First-principles data

At the r2SCAN level, a pair made of a H interstitial and a vacancy on the In sublattice (Hᵢ–V_In) in bixbyite In₂O₃ (net charge -2, at the In lattice position having 6 O atoms 2.13 to 2.23 Å away) (remark: such values missed their lab check, which had only other elements) shows an initial-state ΔEB(In 3d) w.r.t. perfect crystal (one atom at r = 3.8 Å from defect center, higher-valued of 2 site types at this r) of -0.95 eV. At the r2SCAN level, a native P interstitial (Pᵢ) in zinc-blende InP [F4̄3m, #216] (charge state +1) (remark: such values missed their lab check, which had only other elements; one k-point can split like atoms by about 0.3 eV) shows an In 3d initial-state CLS (binding-energy scale, perfect-crystal reference) of one atom at a distance of 1.2 Å from the defect centre of 0.46 eV, a P 2p initial-state CLS (binding-energy scale, perfect-crystal reference) of one atom at a distance of 1.3 Å from the defect centre of 0.72 eV, an initial-state contribution to the P 2p XPS binding-energy shift from the pristine crystal, averaged over 2 atoms 2.6 Å from the defect centre of 0.75 eV, a P 2p initial-state CLS (binding-energy scale, perfect-crystal reference) of one atom at a distance of 2.9 Å from the defect centre of 0.19 eV, a P 2p initial-state CLS (binding-energy scale, perfect-crystal reference) of one atom at a distance of 3.2 Å from the defect centre of 0.46 eV and an In 3d initial-state CLS (binding-energy scale, perfect-crystal reference) of one atom at a distance of 3.8 Å from the defect centre of 0.34 eV. According to r2SCAN, a pair made of a vacancy on the In sublattice and a substitutional N impurity at the O site (V_In–N_O) in InGaZnO₄ [P2/m, #10] (Ga and Zn in ordered rows, defect charge +2, In site: In–O 2.15–2.21 Å (×6), and O site: O–Ga 1.94 Å (×1), O–In 2.21–2.23 Å (×3)) (remark: such values missed their lab check, which had only other elements) has an In 3d initial-state CLS (binding-energy scale, perfect-crystal reference) of one atom at a distance of 2.8 Å from the defect centre of 1.27 eV, a Ga 2p initial-state CLS (binding-energy scale, perfect-crystal reference) of one atom at a distance of 3.0 Å from the defect centre of 0.92 eV, an In 3d initial-state CLS (binding-energy scale, perfect-crystal reference) of one atom at a distance of 3.0 Å from the defect centre of 0.68 eV, a Ga 2p initial-state CLS (binding-energy scale, perfect-crystal reference) of one atom at a distance of 3.4 Å from the defect centre of 0.84 eV, an In 3d initial-state CLS (binding-energy scale, perfect-crystal reference) of one atom at a distance of 3.5 Å from the defect centre of 1.02 eV and a Zn 2p initial-state CLS (binding-energy scale, perfect-crystal reference) of one atom at a distance of 4.0 Å from the defect centre of 1.03 eV.